{"formula": "ZrSiO4", "sg": "F-43m, cubic", "experiment": "ZrSiO4 (zircon, I41/amd): shear modulus = 108.92 GPa (single crystal, 298 K, Hill average from single-crystal elastic constants, ultrasonic pulse), Young's modulus = 165 GPa (ceramic, 298 K)", "xc": "PBEsol", "isotropic shear modulus μ (Hill approximation) [GPa]": 20.33, "E_Hill [GPa]": 57.39, "C11 [GPa]": 125.5, "C12 [GPa]": 98.83, "C44 [GPa]": 27.00}
{"formula": "Au2HgSiTe4", "sg": "I-42m", "xc": "PBEsol", "isotropic shear modulus μ (Hill approximation) [GPa]": 15.69, "E_Hill [GPa]": 42.98, "C11 [GPa]": 68.97, "C12 [GPa]": 47.41, "C13 [GPa]": 49.62, "C33 [GPa]": 62.34}
{"formula": "Al2NP", "sg": "R3m", "xc": "PBEsol", "isotropic shear modulus μ (Hill approximation) [GPa]": 53.86, "E_Hill [GPa]": 139.4, "C11 [GPa]": 180.3, "C12 [GPa]": 63.30, "C13 [GPa]": 68.58, "C33 [GPa]": 272.0}
{"formula": "PtCoSi", "sg": "F-43m, cubic", "xc": "PET-OMat-S (machine-learned potential)", "isotropic shear modulus μ (Hill approximation) [GPa]": 64.82, "E_Hill [GPa]": 174.9, "C11 [GPa]": 274.3, "C12 [GPa]": 185.9, "C13 [GPa]": 119.1, "C33 [GPa]": 342.1}
{"formula": "Zn2GaAl3O8", "sg": "R-3m, rhombohedral", "xc": "MACE-MPA-0 (machine-learned potential)", "isotropic shear modulus μ (Hill approximation) [GPa]": 90.41, "E_Hill [GPa]": 233.1, "C11 [GPa]": 325.5, "C12 [GPa]": 121.3, "C13 [GPa]": 102.7, "C33 [GPa]": 353.4}
{"formula": "MgSnS2", "sg": "P4/mmm", "xc": "PET-OMat-S (machine-learned potential)", "isotropic shear modulus μ (Hill approximation) [GPa]": 32.95, "E_Hill [GPa]": 84.23, "C11 [GPa]": 104.0, "C12 [GPa]": 59.64, "C13 [GPa]": 26.80, "C33 [GPa]": 134.6}
{"formula": "TiMoSi", "sg": "P-62m", "xc": "PET-OMat-S (machine-learned potential)", "isotropic shear modulus μ (Hill approximation) [GPa]": 83.37, "E_Hill [GPa]": 217.4, "C11 [GPa]": 312.3, "C12 [GPa]": 143.8, "C13 [GPa]": 130.1, "C33 [GPa]": 243.8}
{"formula": "ZrWMo2N4", "sg": "P-3m1", "xc": "PET-OMat-S (machine-learned potential)", "isotropic shear modulus μ (Hill approximation) [GPa]": 203.1, "E_Hill [GPa]": 498.6, "C11 [GPa]": 497.5, "C12 [GPa]": 174.8, "C13 [GPa]": 188.5, "C33 [GPa]": 679.8}
{"formula": "ordered Sc0.5In0.5N", "sg": "C2/m, monoclinic", "xc": "SevenNet-0 (machine-learned potential)", "isotropic shear modulus μ (Hill approximation) [GPa]": 85.18, "E_Hill [GPa]": 219.3}
{"formula": "BaMn2SnO6", "sg": "P4/mmm", "xc": "PET-OMat-S (machine-learned potential)", "isotropic shear modulus μ (Hill approximation) [GPa]": 68.76, "E_Hill [GPa]": 177.5, "C11 [GPa]": 207.9, "C12 [GPa]": 113.5, "C13 [GPa]": 96.89, "C33 [GPa]": 241.1}
{"formula": "BiRuSc2O6", "sg": "R3, rhombohedral", "xc": "SevenNet-l3i5 (machine-learned potential)", "isotropic shear modulus μ (Hill approximation) [GPa]": 43.87, "E_Hill [GPa]": 119.4, "C11 [GPa]": 220.0, "C12 [GPa]": 137.3, "C13 [GPa]": 110.0, "C33 [GPa]": 159.6}
{"formula": "InAlO3", "sg": "Pm-3m", "case": "on the lattice of YAlO3", "xc": "SevenNet-l3i5 (machine-learned potential)", "isotropic shear modulus μ (Hill approximation) [GPa]": 85.34, "E_Hill [GPa]": 222.8, "C11 [GPa]": 292.4, "C12 [GPa]": 139.9, "C44 [GPa]": 91.99, "Poisson's ratio νH in the Hill approximation": 0.305}
{"formula": "Sc2YN3", "sg": "P-3m1, trigonal", "xc": "PBE", "remark": "doubtful", "isotropic shear modulus μ (Hill approximation) [GPa]": 135.6, "E_Hill [GPa]": 325.5, "C11 [GPa]": 361.8, "C12 [GPa]": 93.17, "C13 [GPa]": 84.94, "C33 [GPa]": 379.4}
{"formula": "Ga4N3P", "sg": "P-43m, cubic", "case": "on the lattice of Al4N3P", "xc": "r2SCAN", "isotropic shear modulus μ (Hill approximation) [GPa]": 90.68, "E_Hill [GPa]": 235.7, "C11 [GPa]": 270.6, "C12 [GPa]": 158.6, "C44 [GPa]": 125.3}
{"formula": "BAl2NP2", "sg": "P3m1", "xc": "PBE", "remark": "doubtful", "isotropic shear modulus μ (Hill approximation) [GPa]": 66.02, "E_Hill [GPa]": 164.8, "C11 [GPa]": 189.8, "C12 [GPa]": 37.96, "C13 [GPa]": 63.26, "C33 [GPa]": 305.3}
{"formula": "CuCd2Al", "sg": "Pm", "xc": "MACE-MPA-0 (machine-learned potential)", "isotropic shear modulus μ (Hill approximation) [GPa]": 16.78, "E_Hill [GPa]": 45.91, "Poisson's ratio νH in the Hill approximation": 0.368, "speed of sound (longitudinal, polycrystalline) [km s⁻¹]": 3.377, "speed of sound (shear waves, polycrystal) [km s⁻¹]": 1.544, "Debye temperature ΘD from the average sound velocity [K]": 195.6}
{"formula": "ordered Nb0.5Ta0.5Si2", "sg": "Amm2, orthorhombic", "xc": "SevenNet-l3i5 (machine-learned potential)", "isotropic shear modulus μ (Hill approximation) [GPa]": 50.85, "E_Hill [GPa]": 138.9}
{"formula": "La2FeAlO6", "sg": "P4/mmm", "xc": "CHGNet 0.3.0 (machine-learned potential)", "isotropic shear modulus μ (Hill approximation) [GPa]": 80.05, "E_Hill [GPa]": 208.0, "C11 [GPa]": 280.2, "C12 [GPa]": 127.7, "C13 [GPa]": 119.8, "C33 [GPa]": 260.3}
{"formula": "Ni5Si3", "sg": "Cmmm, orthorhombic", "experiment": "Ni5Si3 (phase not stated): Young's modulus = 176.58 GPa", "xc": "MACE-MPA-0 (machine-learned potential)", "isotropic shear modulus μ (Hill approximation) [GPa]": 72.26, "E_Hill [GPa]": 191.6, "Poisson's ratio νH in the Hill approximation": 0.326, "speed of sound (longitudinal, polycrystalline) [km s⁻¹]": 6.261, "speed of sound (shear waves, polycrystal) [km s⁻¹]": 3.182, "Debye temperature ΘD from the average sound velocity [K]": 477.6}
{"formula": "Al2NAs", "sg": "P-4m2", "xc": "PET-OMAD-S (machine-learned potential)", "isotropic shear modulus μ (Hill approximation) [GPa]": 54.56, "E_Hill [GPa]": 141.1, "C11 [GPa]": 189.6, "C12 [GPa]": 61.77, "C13 [GPa]": 89.23, "C33 [GPa]": 163.9}
{"formula": "Y3AlN4", "sg": "P3m1, trigonal", "xc": "PET-OMAD-S (machine-learned potential)", "isotropic shear modulus μ (Hill approximation) [GPa]": 25.06, "E_Hill [GPa]": 69.71, "C11 [GPa]": 165.1, "C12 [GPa]": 127.0, "C13 [GPa]": 112.0, "C33 [GPa]": 97.76}
{"formula": "TlGaTe2", "sg": "I4/mcm, tetragonal", "xc": "PBEsol", "isotropic shear modulus μ (Hill approximation) [GPa]": 16.54, "E_Hill [GPa]": 41.71, "C11 [GPa]": 43.02, "C12 [GPa]": 19.43, "C13 [GPa]": 17.84, "C33 [GPa]": 70.18}
{"formula": "In2Al3NP4", "sg": "R3m, rhombohedral", "xc": "GFN1-xTB (tight binding)", "isotropic shear modulus μ (Hill approximation) [GPa]": 26.16, "E_Hill [GPa]": 69.52, "C11 [GPa]": 101.0, "C12 [GPa]": 50.95, "C13 [GPa]": 44.26, "C33 [GPa]": 129.8}
{"formula": "Al3PNSb", "sg": "Imm2, orthorhombic", "xc": "MACE-MPA-0 (machine-learned potential)", "remark": "doubtful: it relaxed to a cell whose proportions differ from the given one's by over 8%", "isotropic shear modulus μ (Hill approximation) [GPa]": 27.04, "E_Hill [GPa]": 73.96}
{"formula": "zinc blende MgTe", "xc": "PET-OMat-S (machine-learned potential)", "isotropic shear modulus μ (Hill approximation) [GPa]": 8.61, "E_Hill [GPa]": 23.57, "energy relative to wurtzite [meV per atom]": 1.79}
{"formula": "NaLaTi2O6", "sg": "Fm-3m", "xc": "MACE-MPA-0 (machine-learned potential)", "isotropic shear modulus μ (Hill approximation) [GPa]": 102.6, "E_Hill [GPa]": 260.7, "total-energy difference E − E_P4/mmm [meV per atom]": 38.47, "Poisson's ratio νH in the Hill approximation": 0.271, "speed of sound (longitudinal, polycrystalline) [km s⁻¹]": 8.132, "speed of sound (shear waves, polycrystal) [km s⁻¹]": 4.559}
{"formula": "K6SbBi", "sg": "P-6m2, hexagonal", "xc": "PET-MAD-S 1.6 (machine-learned potential)", "isotropic shear modulus μ (Hill approximation) [GPa]": 7.60, "E_Hill [GPa]": 18.94, "C11 [GPa]": 25.17, "C12 [GPa]": 9.96, "C13 [GPa]": 4.00, "C33 [GPa]": 26.12}
{"formula": "Nb4CdAlC2", "sg": "P-6m2, hexagonal", "xc": "MACE-MPA-0 (machine-learned potential)", "isotropic shear modulus μ (Hill approximation) [GPa]": 71.69, "E_Hill [GPa]": 183.8, "C11 [GPa]": 242.3, "C12 [GPa]": 102.7, "C13 [GPa]": 85.98, "C33 [GPa]": 230.4}
{"formula": "HfGeSi2O8", "sg": "Immm, orthorhombic", "xc": "SevenNet-0 (machine-learned potential)", "isotropic shear modulus μ (Hill approximation) [GPa]": 125.3, "E_Hill [GPa]": 322.8, "Poisson's ratio νH in the Hill approximation": 0.288, "speed of sound (longitudinal, polycrystalline) [km s⁻¹]": 8.216, "speed of sound (shear waves, polycrystal) [km s⁻¹]": 4.482, "Debye temperature ΘD from the average sound velocity [K]": 698.9}
{"formula": "In6P5As", "sg": "P3m1, trigonal", "xc": "PET-MAD-S 1.6 (machine-learned potential)", "isotropic shear modulus μ (Hill approximation) [GPa]": 28.71, "E_Hill [GPa]": 74.81, "C11 [GPa]": 108.0, "C12 [GPa]": 44.19, "C13 [GPa]": 36.98, "C33 [GPa]": 117.1}
{"formula": "CdSe", "sg": "F-43m, cubic", "case": "on the lattice of CdS", "experiment": "CdSe (F-43m): Young's modulus = 53 GPa (film, on GaSb (211)B substrate, nanoindentation); unstrained CdSe (P63mc): shear modulus = 15 GPa (polycrystal, 298 K), Poisson's ratio = 0.37", "xc": "PET-OMAD-S (machine-learned potential)", "isotropic shear modulus μ (Hill approximation) [GPa]": 6.51, "E_Hill [GPa]": 19.07, "C11 [GPa]": 94.94, "C12 [GPa]": 89.84, "C44 [GPa]": 11.94, "Poisson's ratio νH in the Hill approximation": 0.465}
{"formula": "TiGeSi2O8", "sg": "Immm, orthorhombic", "xc": "MACE-MPA-0 (machine-learned potential)", "isotropic shear modulus μ (Hill approximation) [GPa]": 161.0, "E_Hill [GPa]": 395.5, "Poisson's ratio νH in the Hill approximation": 0.228, "speed of sound (longitudinal, polycrystalline) [km s⁻¹]": 9.913, "speed of sound (shear waves, polycrystal) [km s⁻¹]": 5.883, "Debye temperature ΘD from the average sound velocity [K]": 930.4}